cubic potassium calcium fluoride
functional: MACE-MPA-0+D3(BJ) (machine-learned potential)
V/N: 17.7 Å3/atom

calcium molybdate (space group I41/amd), in the unit cell of CaCrO4
functional: DFT-r2SCAN
remark: doubtful
direction-averaged hole mass m_h (harmonic mean): 2.561 m0